DFT results

Task: estimate the RPBE result for the tetragonal NbPd2Zn (102) surface (P4/mmm) (slab: large).
Answer: adsorption energy of C by RPBE 1.90 eV, adsorption energy of CH3 by RPBE 0.28 eV and adsorption energy of C less that of CH3 by RPBE 1.62 eV

Task: estimate the RPBE result for the trigonal VFe3Al2 (10-12) surface (P-3m1).
Answer: adsorption energy of C by RPBE 1.01 eV, adsorption energy of O by RPBE -1.33 eV and adsorption energy of C less that of O by RPBE 2.34 eV

Task: estimate the RPBE result for the (100) surface of SrPd4Pb2 (I4/mcm).
Answer: adsorption energy of C by RPBE 3.48 eV

Task: estimate the RPBE result for the orthorhombic TiCo2B4 (001) surface (Immm) (slab: large).
Answer: adsorption energy of C by RPBE 2.30 eV, adsorption energy of O by RPBE 0.04 eV and adsorption energy of C less that of O by RPBE 2.257 eV

Q: What does RPBE give for the tetragonal SrZnIn3 (112) surface (I4mm) (remark: relaxed again to a volume 9% larger than its try's)?
A: The adsorption energy of C by RPBE is 3.87 eV.

Task: estimate the RPBE result for the tetragonal Co2FeGe (111) surface (P4/mmm) (slab: large).
Answer: adsorption energy of C by RPBE 2.68 eV, adsorption energy of O by RPBE 0.11 eV and adsorption energy of C less that of O by RPBE 2.576 eV

Task: estimate the RPBE result for the tetragonal zinc tin antimonide (110) surface (I-42d).
Answer: adsorption energy of C by RPBE 4.30 eV

Q: What does RPBE give for the CsCl-type GdRh (110) surface?
A: The adsorption energy of C by RPBE is 1.94 eV.

Q: What does RPBE give for orthorhombic Pd2Zn (Pnma)?
A: The adsorption energy of C by RPBE is 2.72 eV, the adsorption energy of CH3 by RPBE is 1.15 eV and the adsorption energy of C less that of CH3 by RPBE is 1.57 eV.

Task: estimate the RPBE result for the orthorhombic Tb3Ni4As4 (001) surface (Immm) (slab: large).
Answer: adsorption energy of C by RPBE 2.816 eV

Task: estimate the RPBE result for the tetragonal SrIr2Si2 (001) surface (I4/mmm).
Answer: adsorption energy of C by RPBE 3.95 eV

Task: estimate the RPBE result for the (110) surface of TiCr2 (Fd-3m).
Answer: adsorption energy of C by RPBE 0.30 eV, adsorption energy of O by RPBE -2.92 eV and adsorption energy of C less that of O by RPBE 3.21 eV

Q: What does RPBE give for the orthorhombic Dy2Pt3Si5 (101) surface (Ibam)?
A: The adsorption energy of C by RPBE is 2.26 eV.

Task: estimate the RPBE result for the orthorhombic YPdSn2 (010) surface (Cmcm).
Answer: adsorption energy of C by RPBE 3.598 eV, adsorption energy of CH3 by RPBE 1.21 eV and adsorption energy of C less that of CH3 by RPBE 2.39 eV

Task: estimate the RPBE result for the orthorhombic Dy3Cu2Ga3 (010) surface (Cmcm).
Answer: adsorption energy of C by RPBE 1.86 eV

Task: estimate the RPBE result for tetragonal NbW4 (I4/m) (slab: large) (remark: +0.95 eV on another face).
Answer: adsorption energy of C by RPBE 0.66 eV

Q: What does RPBE give for tetragonal SrCu4Al2 (I4/mcm) (remark: +3.15 eV on another face)?
A: The adsorption energy of C by RPBE is 2.55 eV.

Task: estimate the RPBE result for the rhombohedral YCuAl2 (01-12) surface (R-3m).
Answer: adsorption energy of C by RPBE 2.29 eV

Task: estimate the RPBE result for the orthorhombic CaZn2 (011) surface (Imma) (remark: relaxed again to a volume 9% larger than its try's).
Answer: adsorption energy of C by RPBE 3.03 eV

Q: What does RPBE give for the (116) surface of NdGaSb2 (I-42d)?
A: The adsorption energy of C by RPBE is 3.85 eV.

Q: What does RPBE give for the (110) surface of Fe2CoGa (F-43m)?
A: The adsorption energy of C by RPBE is 1.375 eV, the adsorption energy of CH3 by RPBE is 0.56 eV and the adsorption energy of C less that of CH3 by RPBE is 0.82 eV.

Task: estimate the RPBE result for the (101) surface of MnNiSi (Pnma) (slab: large).
Answer: adsorption energy of C by RPBE 2.40 eV, adsorption energy of O by RPBE -0.22 eV and adsorption energy of C less that of O by RPBE 2.625 eV

Q: What does RPBE give for the hexagonal LiLaAs (10-10) surface (P-6m2)?
A: The adsorption energy of C by RPBE is 2.79 eV.

Task: estimate the RPBE result for the (100) surface of Mg2MnNb2O8 (C2/c).
Answer: adsorption energy of C by RPBE 4.92 eV